DFT results

TaAu (space group P4/mmm)
functional: SevenNet-l3i5 (machine-learned potential)
elastic constant C11: 178.9 GPa
elastic constant C12: 193.6 GPa
elastic constant C13: 193.3 GPa
elastic constant C33: 253.9 GPa
elastic constant C44: 71.02 GPa

AgGa5 (space group I4/mcm)
functional: PET-OMat-S (machine-learned potential)
elastic constant C11: 64.61 GPa
elastic constant C12: 34.69 GPa
elastic constant C13: 43.56 GPa
elastic constant C33: 82.78 GPa
elastic constant C44: -11.95 GPa